When an ordered monolayer of the carboxylic acid C9H18O2 (R-COOH → RCOO* + H*, R = octyl, H* on a surface anion) on bare tetragonal SrTiO3(001), SrO-ended (4.95 molecules per nm², 3 per cell) is calculated with BEEF-vdW on rev-vdW-DF2 geometries (remark: not checked against measurements), the grafting energy per molecule from the vapour onto the ungrafted surface (favourable when negative) is -2.24 eV. We ran optB88-vdW on rev-vdW-DF2 geometries on an ordered monolayer of the thiol C12H23F3S (R-SH → RS* + ½ H2, R = 12,12,12-trifluorododecyl) on bare (111)-oriented rhodium surface (4.02 molecules per nm², 1 per cell) (remark: not checked against measurements) and found that its grafting energy per molecule from the vapour onto the ungrafted surface (favourable when negative) is -3.42 eV.